At the PBEsol level, Cu-for-Ni substitution at the (011) twin interface in MnP-type NiSi (one solute atom per 0.66 nm²) (remark: not checked against measurements) shows a Rice-Wang change in the work of separation per solute atom (negative if embrittling) (solute at its most stable site on either fracture surface) of -0.17 eV.

At the harmonic transition-state theory on r²SCAN+rVV10//rev-vdW-DF2 level, NHN* → N$_2$* + H* on Ru(10-11) (remark: the same calculation in rev-vdW-DF2 missed its lab check on barriers) shows a log10 of the forward rate constant in s⁻¹ (200 °C) of 5.8, a log10 of the forward rate constant in s⁻¹ (300 °C) of 7.1, a log10 of the forward rate constant in s⁻¹ (400 °C) of 8.1 and a log10 of the backward rate constant in s⁻¹ (300 °C, per site at unit coverages) of 2.4.

At the r²SCAN on r²SCAN+rVV10 geometries level, a surface Hf atom (bonded to 6 O, and to S of the adsorbate; 1.8 Å below the adsorbate-free surface's top heavy atom) beside intact adsorbed MeSH on hydroxylated monoclinic HfO2(-111), with 2.3 terminal OH and 2.3 bridging OH per nm² (coverage 0.76 per nm²) shows a Bader charge of Hf (ground state) of 2.62 e and a Bader charge of Hf (with the core hole, counting its charge) of 2.73 e.

At the PBEsol + transition-state theory with r²SCAN vibrations level, the Co vacancy on Si-terminated fluorite CoSi2(311) (ideal cut, lowest-energy termination) (remark: the same calculation in r2SCAN missed its lab check on pure metals' adatoms; the vibrations may not be converged with the k-points; a lower path may exist; a lower form of the defect may exist; may depend on the cell's size; this ideal face wouldn't be stable in equilibrium) shows a log10 of the defect's own diffusion coefficient in cm²/s at 300 °C (along [0-11]) of -12.2.

At the RPBE//rev-vdW-DF2 level, the reaction Co(iPr-dad)* → Co* + iPr-dad* on Co/Si-terminated CoSi(100) (iPr-dad: 1,4-diisopropyl-1,4-diazabutadiene) (remark: this method puts whole depositions too far uphill) shows a reaction energy (each species adsorbed separately) of 0.81 eV.

At the DD-r²SCAN + one-dimensional multiphonon theory with HSE06 coupling level, Pt$_\text{Ga}$ in wurtzite GaN (P6$_3$mc, hexagonal) (net spin 3 μB at charge 0 and 2 μB at charge -1) (remark: the carrier changes its orbital on the way; from an extrapolated curve; such values missed their lab check badly, and real capture can be far faster) shows a direct multiphonon capture cross-section at 300 K (electron capture at charge 0) of 7.7e-16 cm².

According to HSE06 on r²SCAN geometries, an O atom (bonded to 2 In and 1 Ga; 1.82 Å from the defect) at interstitial H (charge +1; as a hydroxyl; nearest metals In at 2.4 Å, In at 2.6 Å, Ga at 2.7 Å, In at 3.1 Å and In at 3.3 Å) in a-InGaZnO (In:Ga:Zn = 2:2:1) (remark: such values missed their lab check; a learned potential made the glass; includes a lasting rearrangement of the glass) has a quadrupole coupling C_Q of ¹⁷O of 5.12 MHz.

At the PBEsol ΔSCF on r²SCAN+rVV10 geometries level, an F atom (in F4W; bonded to W, and to Al of the surface) of reacted WF6 (split into F4W (on Al and O) and 2 × F (on Al)) on clean α-Al$_2$O$_3$(0001) (coverage 0.73 per nm²) (remark: not checked against measurements; other products may be lower) shows a core-level F 1s binding-energy shift (relative to F bonded to W in gaseous WF6) of -1.99 eV.